Calculated properties

W3MoB8 (space group P3m1)
functional: PBEsol
unit cell dimension a: 3.003 Å
cell length c: 13.91 Å

rhombohedral ordered Sn0.5Ge0.5Se0.5Te0.5 (space group R3m), (11-20)-oriented surface, 8.4-Å-thick slab
functional: PET-OMAD-S (machine-learned potential)
surface energy per unit area: 0.29 J m⁻²

CoRh, thin (001)-oriented layer, thickness ≈ 8 Å, indexed as {10-11} in the underlying hexagonal cell, Pt substituted for the outermost Co
functional: LDA
electron work function: 5.48 eV

monoclinic ordered Ga0.75Al0.25As (space group Pm), neutral Li_i, 32-atom cell, chemical potentials of the pure elements
functional: r²SCAN
remark: doubtful: it includes the strain energy of another functional's geometry
formation energy: 0.25 eV

Mg2SnSiN4 (space group I-4)
functional: PBE
unit cell dimension a: 4.738 Å
cell length c: 8.889 Å

Ga2AsSb (space group Pmc21)
functional: PBE
volume per atom: 26.8 Å3/atom

ZrGeO4 (space group P4/nbm), In substituting for Ge, 1 in 4
functional: r²SCAN+D3(BJ)-ATM
cell spin magnetic moment: 1 Bohr magnetons
largest atomic spin magnetic moment: 0.107 Bohr magnetons

trigonal GeSiC (space group P3m1), (11-20)-oriented surface, 5.0-Å-thick slab
functional: PBE
DOS near EF (about ±0.2 eV): 0.456 states/eV per atom

dhcp Cu
functional: MS2
DOS near EF (about ±0.2 eV): 0.311 states/eV per atom
average vF: 10.24 10⁵ m/s

ferroelectric NbLiO3 (space group R3c)
functional: vdW-DF-cx
calculated direct gap Eg,dir: 3.574 eV
experimental value: smallest direct gap 3.9 eV (single crystal, 298 K, direct transition)

trigonal NbTaN (space group P3m1), neutral V_N, 27-atom cell, chemical potentials of the pure elements
functional: PET-OMat-S (machine-learned potential)
formation energy: 2.50 eV

monoclinic ordered YSc1.5In0.5N3 (space group Cm)
functional: PBE
electron effective mass: 0.34 m_0

monoclinic AgKSiO3 (space group C2/c), (001)-oriented surface, 7.5-Å-thick slab
functional: PBE
remark: doubtful: it includes the strain energy of another functional's geometry
surface energy per unit area: 0.27 J m⁻²

tetragonal ordered AlP0.5As0.5 (space group P-4m2), Ge_P, 1 out of 8
functional: PBE
calculated widest DOS gap near the Fermi level EF: 0.926 eV
calculated E_LUMO − E_HOMO: 0.000 eV

tetragonal FeTe (space group P4/nmm)
functional: PBE+D3(BJ)
unit cell dimension a: 3.609 Å
cell length c: 6.260 Å
ρ_calc: 7.472 g/cm³
mean nearest-neighbour (NN) spacing: 2.560 Å
mean spacing of neighbouring layers: 6.260 Å
experimental value: a = 3.829, c = 6.288 Å (C38), density 6.8 g/cm³ (tetragonal, 298 K)

tetragonal In2CuAgTe4 (space group I-4), Pb_In (site 1 of 2), 1 out of 8
functional: PBEsol
remark: doubtful
cell spin magnetic moment: 0.445 Bohr magnetons
largest atomic spin magnetic moment: 0.064 Bohr magnetons

CdSnAs2 (space group R-3m)
functional: optB88-vdW
DOS near EF (about ±0.2 eV): 0.579 states/eV per atom
average vF: 7.275 10⁵ m/s

monoclinic W2NbTaS5O3 (space group Cm)
functional: LDA
remark: doubtful: it includes the strain energy of another functional's geometry
E_form: -1.39 eV/atom

CuAl2-type NiTa2, (101)-oriented surface, 3.8-Å-thick slab
functional: LDA
mean nearest-neighbour (NN) spacing: 2.463 Å
film thickness t from the outermost nuclear positions: 2.192 Å
smallest interatomic separation: 2.403 Å

Hf2GeSiO8 (space group I-4m2), neutral Hf vacancy (site 2 of 2), 48-atom cell, from the pure elements
functional: PBEsol
formation energy: 18.55 eV

Hf3ZrO8 (space group P-4m2), neutral Hf vacancy (site 2 of 2), 48-atom cell, from the pure elements
functional: MACE-MPA-0 (machine-learned potential)
formation energy: 15.99 eV

monoclinic In6AsSb5 (space group Cm)
functional: LAK
remark: doubtful: it includes the strain energy of another functional's geometry
E_form: -0.32 eV/atom

Sn3Se2S4 (space group P-1), sheet, 2 layers
functional: PBE+D3(BJ)
remark: doubtful
hole conductivity effective mass (directional harmonic mean): 0.458 m_0

fluorite-type TiH2, (110)-oriented surface, 4.7-Å-thick slab
functional: PBE
surface energy per unit area: 1.58 J m⁻²